Sr2CoOsO6 (space group I4/m), (100) surface, 8.2 Å film
functional: HSE06 hybrid DFT
total magnetic moment per atom: 0.63 μB/atom

Sc2Hf2Pd9Pt3 (space group I4/mmm)
functional: r2SCAN meta-GGA
ρ: 13.08 g/cm³
average nearest-neighbor distance: 2.804 Å
lattice parameter a: 5.620 Å
lattice parameter c: 16.00 Å
mean interatomic distance between platinum and its 12 nearest neighbouring atoms: 2.813 Å
mean interatomic distance between palladium and its 12 nearest neighbouring atoms: 2.817 Å